DFT results

Within HSE06, Ra3Sc2O5F2 (I4/mmm) is found to have a calculated least direct gap of 5.07 eV, a calculated band gap with spin-orbit coupling of 4.84 eV and a calculated least direct gap with spin-orbit coupling of 5.01 eV.
Within r2SCAN+rVV10, cesium rubidium sodium chloride (Cs3Rb4NaCl8) (R-3m) is found to have a quadrupole coupling size (Na) of 0.336 MHz and a highest NQR line (Na) of 0.168 MHz.
Within r2SCAN, BaSO4 (Cmcm) is found to have a mean electron mass of 0.52 electron masses.
CaBr2·4H2O (P-1) was studied in r2SCAN with spin–orbit coupling, where its valence spin splitting equals 0.00 meV, its valence spin splitting coefficient α equals 0.00 eV Å, its conduction spin splitting equals 0.00 meV and its conduction spin splitting coefficient α equals 0.00 eV Å.
strontium calcium silver nitride (Sr2CaAgN) (P4/mmm) was studied in r2SCAN+rVV10, where its states at the Fermi level equals 0.54 per eV per atom.
Y3SiTe2 (C2/c) was studied in r2SCAN+rVV10, where its colour CIELAB (L*) equals 64, its colour CIELAB (a*) equals -2, its colour CIELAB (b*) equals -2 and its colour CIELAB (C*) equals 3.
Within r2SCAN+rVV10, C22H24N4NiO8 (P-1) is found to have a field gradient Vzz (Ni) of -5.04 ×10²¹ V/m², a field gradient's asymmetry (Ni) of 0.15, a quadrupole coupling size (Ni) of 19.7 MHz and a highest NQR line (Ni) of 9.91 MHz.
Sr3CaS4 (P4/mmm) was studied in r2SCAN+rVV10, where its elastic constant (C11) equals 103 GPa, its elastic constant (C12) equals 45.5 GPa, its elastic constant (C13) equals 19.3 GPa, its elastic constant (C33) equals 130 GPa, its elastic constant (C44) equals 28.9 GPa and its elastic constant (C66) equals 55.1 GPa.